1. Ga4PSb3 (Cm), -1.6% biaxial strain in the (001) plane: r²SCAN (remark: without LO-TO splitting) highest phonon wavenumber at q = 0 (without LO–TO splitting) 330 cm^-1
2. monoclinic CuCdAlSe$_3$ (Cm): GGA-PBEsol (remark: without LO-TO splitting) highest phonon wavenumber at q = 0 (without LO–TO splitting) 370 cm^-1
3. rhombohedral Cd$_6$HgSe$_3$Te$_4$ (R3m): r²SCAN (remark: without LO-TO splitting) highest phonon wavenumber at q = 0 (without LO–TO splitting) 189 cm^-1
4. Mg2ZnCdSe4 (Cm), +2% biaxial strain in the (010) plane: r²SCAN (remark: without LO-TO splitting) highest phonon wavenumber at q = 0 (without LO–TO splitting) 289 cm^-1